crystal & symmetry & system & functional & remark & formation energy per atom [eV/atom] & measured \\
\hline
trigonal Mg3P2 & #164 & - & PBE+D3 & - & -0.71 & Mg3P2 (cubic, Ia-3): formation enthalpy -466 kJ/mol \\
orthorhombic TiTaW6 & #47 & - & PET-MAD-S 1.6 (machine-learned potential) & - & -0.08 & - \\
cubic perovskite SrNbO3 & - & - & DFT-LDA & - & -3.18 & - \\
trigonal FeMo2 & #164 & ordered P-3m1 structure with 67% unlike-atom pairs & DFT-LDA & doubtful: it includes the strain energy of another functional's geometry & 0.15 & - \\
orthorhombic Fe2CoPd & #47 & - & SevenNet-0 (machine-learned potential) & doubtful: it relaxed to a cell whose proportions differ from the given one's by over 8% & -0.02 & - \\
monoclinic La2GeSiO7 & #8 & - & DFT (PBEsol) & - & -2.95 & - \\
trigonal ScCu2InO4 & #164 & - & DFT (PBE) & - & -1.74 & - \\
TaNbSi2 & R-3m & - & DFT (PBE) & doubtful: it includes the strain energy of another functional's geometry & -0.13 & - \\